First-principles data

crystal, symmetry, method, average imaginary part of the interband relative permittivity (800–2500 nm)
CaLaIrCu, Amm2, r2SCAN, 27
Pd8SnSb2, C2/m, r2SCAN, 35